Calculated properties

crystal  space group  system  functional  result
C₄Sn₃Ti  P3m1  -  PET-OMAD-S (machine-learned potential)  C44 48.63 GPa; Poisson's ratio (Voigt–Reuss–Hill average) 0.293; polycrystalline longitudinal sound velocity 6.039 km/s; S-wave velocity of the polycrystalline material 3.268 km/s; elastic-constant Debye temperature TD 438.7 K
Al₄AsP₃  Amm2  -  HSE06  calculated energy gap 2.03 eV
Rb3AuBr2  Immm  -  HSE06  calculated smallest direct gap 3.915 eV
GaAl3P2As2  Pmm2  -  HSE06  atomic volume 21.6 Å³/atom
Al₄As₃BSb₂  Cm  -  HSE06  atomic volume 23.1 Å³/atom
Ba2V3O9  P21  +2.25% uniaxial strain along [001], other dimensions held  PBEsol  lowest zone-center optical phonon frequency (negative if imaginary) 51.78 cm-1
Al₄Nb₃Ti₃W₂  I4/mmm  -  HSE06  density of states N(E) averaged over approximately EF ± 0.4 eV 0.460 states/eV per atom; Hill-averaged shear modulus GH 53.24 GPa; E_VRH 144.3 GPa; max. Γ phonon freq. (computed cell) 344.6 cm-1; energy of mixing ΔE_mix (reference states: Ti₃WAl₂ and Nb₃WAl₂, both in space group P4/mmm) -13.06 meV atom⁻¹; Poisson's ratio (Voigt–Reuss–Hill average) 0.355
CFO₃RbSr  P6̄m2  biaxially strained by +2% in the (101̄0) plane, cell otherwise fixed  HSE06  calculated smallest direct gap 5.822 eV